Formula, Symmetry, Method, net magnetization [μB/atom]
ordered Cd₀.₅Zn₀.₅S, #115, r2SCAN+rVV10, 0.00
BaSr₃Pd₂O₆, #25, DFT (r2SCAN), 0.00